crystal, space group, case, functional, remark, result
Ti2NbSnS8, P2/m, -, rVV10, -, energy of formation -1.10 eV/atom
Ti3Nb2V2N7, R3m, -, PET-MAD-S 1.6 (machine-learned potential), -, bulk modulus 271 GPa
ordered Ta0.5Nb0.5W0.5Mo0.5, Cmmm, -, TM, doubtful: it includes the strain energy of another functional's geometry, energy relative to the P4mm order 0.720 meV/atom
hafnium sesquioxide, C2/m, -, r2SCAN+D3(BJ), -, volume 12.7 Å³/atom
Zr2Ga3, Cmcm, -, vdW-DF3-opt1, -, density of states within about 0.2 eV of the Fermi level 0.465 states/eV per atom
Cd5ZnSSe5, P3m1, under biaxial strain of -3% in the (0001) plane, SevenNet-0 (machine-learned potential), -, volume 27.3 Å³/atom
Cd2Hg3S2Te3, Imm2, -, DFT-r2SCAN, -, longest distance from Hg to its first shell of neighbours 3.157 Å
PbZnSSe, R-3m, -, PET-MAD-S 1.6 (machine-learned potential), -, elastic constant C44 31.76 GPa; Poisson's ratio (Hill average) 0.347; longitudinal speed of sound in a polycrystal 3.663 km/s; transverse speed of sound in a polycrystal 1.772 km/s; elastic Debye temperature 210.7 K
La4N2O3, C2/m, -, DFT-HSE06, -, energy of formation -2.54 eV/atom
Ca2MnS3, P-3m1, -, MACE-MPA-0 (machine-learned potential), not the ground state, bulk modulus 64 GPa
delafossite LaCuO2, -, "+1.6% (10-10) biaxial strain, out-of-plane dimension fixed", DFT-r2SCAN, -, "energy relative to the unstrained cell 7.286 meV/atom; mean in-plane stress, positive in tension 3.893 GPa"
Co2RuSi2, R3m, -, DFT-PBEsol, -, density 8.036 g/cm³; mean distance to the nearest neighbour 2.305 Å; lattice constant a 3.862 Å; lattice constant c 13.20 Å; mean distance from the Ru site to its 14 nearest neighbours 2.661 Å
C6H8Cl2N2Pd, P2/c, under biaxial strain of -1% in the (010) plane, rVV10, -, calculated band gap 1.07 eV
ScAsTe, P4/nmm, -, DFT-PBEsol, -, calculated band gap 0.00 eV
Mg5Pt3, Cmmm, -, LAK, doubtful: it includes the strain energy of another functional's geometry, energy of formation -0.74 eV/atom
Mn2B2Sn, Cmmm, -, mBEEF, -, density of states within about 0.2 eV of the Fermi level 0.715 states/eV per atom; spin polarisation near the Fermi level -47.62 %; largest spin moment on one atom 2.276 μB